* AgP3O9 in C2221: DFT-r2SCAN (remark: without LO-TO splitting) highest optical phonon frequency at Γ 1186 1/cm
* SnHgK2Se4 in No. 121: r2SCAN+rVV10 (remark: without LO-TO splitting) highest optical phonon frequency at Γ 240 1/cm
* wurtz-stannite CdAg2SiS4: DFT-r2SCAN (remark: without LO-TO splitting) highest optical phonon frequency at Γ 519 1/cm
* C16H12N2O2 in No. 2: r2SCAN+rVV10 (remark: without LO-TO splitting) highest optical phonon frequency at Γ 3227 1/cm